{"formula": "Fd-3m Si_(1−x)Bi_x with x = 0.781% (3.9×10²⁰ substitutional Bi atoms per cm³)", "case": "periodic array of neutral dopants, at the undoped r2SCAN lattice, no spin-orbit coupling", "xc": "TASK on r2SCAN geometries", "remark": "not checked against measurements", "EF − EC (rigid-band approximation, undoped host at the same electron concentration) [eV]": 0.168, "D(EF) for rigid bands of the pure host at matched electron density [per eV per cm³]": 4e+21}
{"formula": "process that consumes Mo(PF3)6(g), 2 SiHCl3(g) and 2 H2(g) to deposit MoSi2(s) and evolve 6 PF3(g) and 6 HCl(g)", "xc": "rev-vdW-DF2", "remark": "this method missed its lab check, putting depositions too far uphill", "ΔE_elec of reaction [eV]": 6.08, "reaction Gibbs energy at 200 °C with all gaseous species at partial pressures of 1 bar [eV]": 0.40, "reaction Gibbs energy at 300 °C with all gaseous species at partial pressures of 1 bar [eV]": -0.69, "reaction Gibbs energy at 400 °C with all gaseous species at partial pressures of 1 bar [eV]": -1.76}